Calculated properties

Pd2 Sr2 Zn3 (C2/m), (010) surface plane, thickness t = 10.3 Å; HSEsol; work function 3.07 eV
Ti6SnSb2 (P-62m), (10-10) surface, 18.6 Å film; DFT (r2SCAN); work function 3.87 eV
Al3 Cu1 Ru2 (Cmmm), (010) surface plane, thickness t = 18.7 Å; hybrid DFT (HSE06); work function 4.81 eV
HfNbAu (P4/nmm), (100) surface, 8.5 Å film; MS0; work function 3.76 eV
Co1 Hf1 Si1 (Pnma), (010) surface plane, thickness t = 9.5 Å; vdW-DF-C09; work function 4.25 eV
Cu2 Si2 Yb1 (I4/mmm), (100) surface plane, thickness t = 5.9 Å; DFT (r2SCAN); work function 4.25 eV
Ba2 Sr2 Zn1 (I4/mmm), (110) surface plane, thickness t = 8.7 Å; DFT (r2SCAN); work function 2.51 eV
Mo3 Nb2 Ta1 (Amm2), (010) surface plane, thickness t = 8.0 Å; hybrid DFT (HSE06); work function 3.60 eV
As2 Sc3 Se1 (Immm), (010) surface plane, thickness t = 10.8 Å; optB88-vdW; work function 3.54 eV
As1 Mo1 Ni1 (P-62m), (10-10) surface plane, thickness t = 15.5 Å; DFT (r2SCAN); work function 4.24 eV
cobalt digermanide (C2/m), (100) surface plane, thickness t = 14.4 Å; DFT-PBEsol; work function 4.74 eV
Ir1 Si2 Ti2 (P4/mbm), (100) surface plane, thickness t = 6.1 Å; DFT (r2SCAN); work function 4.33 eV
TiNbMo4Ru2 (R-3m), (10-10) surface, 5.1 Å film; DFT-PBEsol; work function 4.08 eV
Sc3CoZn2 (P4/mmm), (110) surface, 6.8 Å film; DFT-PBEsol; work function 3.75 eV
Ni1 Rh5 (P4/mmm), (110) surface plane, thickness t = 5.7 Å; HSE12; work function 4.84 eV
As1 Hf1 (Cmcm), (110) surface plane, thickness t = 10.0 Å; DFT-PBEsol; work function 4.34 eV